Simulation summary

1. monoclinic Ti₅O₉ (C2/m, #12), spin-orbit: if heavy: r²SCAN with the coupling to phonons linear specific heat coefficient γel (r2SCAN, incl. any SOC correction) 15.08 mJ/(mol K²)
2. ZrNbCN (P4/mmm), spin-orbit: if heavy: r²SCAN with the coupling to phonons linear specific heat coefficient γel (r2SCAN, incl. any SOC correction) 5.38 mJ/(mol K²)